At the r2SCAN, from the Fermi surface level, Cu2HfGa in Fm-3m, no. 225 shows a mean plasma frequency of 5.98 eV.
According to r2SCAN, from the Fermi surface, U2Al in C2/m has a mean plasma frequency of 2.89 eV.